Compound, Space group, System, Method, Result
Co₂Cu₄Al, C2/m, -1% biaxial strain parallel to (001), PBEsol, maximum first-shell bond length around cobalt 2.697 Å; (001) out-of-plane strain 0.970 %
Y4Co2InGa3, Cm, +1.5% uniaxial strain along [010], r2SCAN, maximum first-shell bond length around cobalt 3.125 Å
MnCo₅Tl₆, Cmmm, -, PBEsol, maximum first-shell bond length around cobalt 3.210 Å
Zr₂Co₂Ni, Immm, -0.8% biaxial strain parallel to (001), r2SCAN, maximum first-shell bond length around cobalt 2.755 Å; (001) out-of-plane strain 0.949 %